Simulation summary

A free-standing 2D crystal of TiPbBr6 (uniaxial strain of +3.2% parallel to the shortest primitive vector) was studied in GLLB-SC (remark: doubtful), where its direction-averaged hole mass mh (harmonic mean) equals 1.127 mₑ.

Within revTPSS, a free-standing 2D crystal of Sn3Se5S is found to have a direction-averaged hole mass mh (harmonic mean) of 0.408 mₑ.

Within DFT-PBE, Ag2TeO3 [C2/m] (-3% uniaxial strain along [100], other dimensions held) (remark: doubtful) is found to have a direction-averaged hole mass mh (harmonic mean) of 1.333 mₑ.

Within RPBE+D3, zinc blende GaP [F-43m, #216] (biaxially strained by +2.4% in the (001) plane) is found to have a direction-averaged hole mass mh (harmonic mean) of 0.187 mₑ, an energy relative to the unstrained structure of 9.180 meV/atom and a half-trace of the in-plane stress tensor (compression negative) of 2.873 GPa. In experiments on unstrained GaP (F-43m), the hole mass is 0.5 m_e (mean value).

In2Sc5YN8 [R3m, #160] (uniaxial [11-20] strain of +4.5%, laterally clamped) was studied in DFT-r2SCAN, where its direction-averaged hole mass mh (harmonic mean) equals 0.642 mₑ and its uniaxial normal stress (compression negative) equals 15.49 GPa.

Within DFT (LDA), AlGa2YN4 [Pm, #6] is found to have a direction-averaged hole mass mh (harmonic mean) of 2.041 mₑ.

Within DFT-PBEsol, a free-standing 2D crystal of PtSnS2Se2 (uniaxial strain of +2% in the sheet plane, transverse to the shortest primitive vector) is found to have a direction-averaged hole mass mh (harmonic mean) of 0.392 mₑ, an energy relative to the unstrained structure of 3.305 meV/atom and a σ2D (uniaxial, tensile positive) of 1.439 N/m.

Within DFT (LDA), Ga3Al3Sb3Bi2As [Cm] (at 6 GPa) is found to have a direction-averaged hole mass mh (harmonic mean) of 0.153 mₑ.